Simulation summary

Calculations on hexagonal zinc indium sulfide in #164 with HSE06 with spin-orbit coupling yield a minimum direct gap minus fundamental gap from HSE06 with spin-orbit coupling of 0.02 eV and a SOC-induced band gap narrowing (HSE06) of 0.00 eV. With HSE06 with spin-orbit coupling, we obtain for AlAuS2 in #156 a minimum direct gap minus fundamental gap from HSE06 with spin-orbit coupling of 0.28 eV and a SOC-induced band gap narrowing (HSE06) of 0.12 eV. Calculations on silver indium sulfide (AgInS2) in #156 with HSE06 with spin-orbit coupling yield a minimum direct gap minus fundamental gap from HSE06 with spin-orbit coupling of 0.27 eV and a SOC-induced band gap narrowing (HSE06) of 0.02 eV. Calculations on ordered InAs0.75P0.25 in #215 with HSE06 with spin-orbit coupling yield a minimum direct gap minus fundamental gap from HSE06 with spin-orbit coupling of 0.00 eV and a SOC-induced band gap narrowing (HSE06) of 0.11 eV. With HSE06 with spin-orbit coupling, we obtain for CaLiSb in #62 a minimum direct gap minus fundamental gap from HSE06 with spin-orbit coupling of 0.00 eV and a SOC-induced band gap narrowing (HSE06) of 0.16 eV. Calculations on stannite-type SnHgCu2Te4 with HSE06 with spin-orbit coupling yield a minimum direct gap minus fundamental gap from HSE06 with spin-orbit coupling of 0.00 eV and a SOC-induced band gap narrowing (HSE06) of 0.25 eV. Calculations on BaLi2Se2 in #139 with HSE06 with spin-orbit coupling yield a minimum direct gap minus fundamental gap from HSE06 with spin-orbit coupling of 0.00 eV and a SOC-induced band gap narrowing (HSE06) of 0.07 eV. With HSE06 with spin-orbit coupling, we obtain for SbB3O6 in C2 a minimum direct gap minus fundamental gap from HSE06 with spin-orbit coupling of 0.53 eV and a SOC-induced band gap narrowing (HSE06) of 0.03 eV. With HSE06 with spin-orbit coupling, we obtain for Cs2Se2 in #71 a minimum direct gap minus fundamental gap from HSE06 with spin-orbit coupling of 0.19 eV and a SOC-induced band gap narrowing (HSE06) of 0.03 eV. Calculations on ZrCu2Sr2S5 in #12 with HSE06 with spin-orbit coupling yield a minimum direct gap minus fundamental gap from HSE06 with spin-orbit coupling of 0.23 eV and a SOC-induced band gap narrowing (HSE06) of 0.00 eV. Calculations on ZrScTlSe5 in #63 with HSE06 with spin-orbit coupling yield a minimum direct gap minus fundamental gap from HSE06 with spin-orbit coupling of 0.01 eV and a SOC-induced band gap narrowing (HSE06) of 0.08 eV. With HSE06 with spin-orbit coupling, we obtain for ScB3O6 in C2 a minimum direct gap minus fundamental gap from HSE06 with spin-orbit coupling of 0.30 eV and a SOC-induced band gap narrowing (HSE06) of 0.00 eV. With HSE06 with spin-orbit coupling, we obtain for In2SrBa2O6 in #139 a minimum direct gap minus fundamental gap from HSE06 with spin-orbit coupling of 0.79 eV and a SOC-induced band gap narrowing (HSE06) of 0.00 eV. Calculations on Ag4K2Se3 in #12 with HSE06 with spin-orbit coupling yield a minimum direct gap minus fundamental gap from HSE06 with spin-orbit coupling of 0.00 eV and a SOC-induced band gap narrowing (HSE06) of 0.02 eV. Calculations on InBi3S6 in #160 with HSE06 with spin-orbit coupling yield a minimum direct gap minus fundamental gap from HSE06 with spin-orbit coupling of 0.00 eV and a SOC-induced band gap narrowing (HSE06) of 0.64 eV. Calculations on In2PbK2O6 in #63 with HSE06 with spin-orbit coupling yield a minimum direct gap minus fundamental gap from HSE06 with spin-orbit coupling of 0.05 eV and a SOC-induced band gap narrowing (HSE06) of -0.01 eV.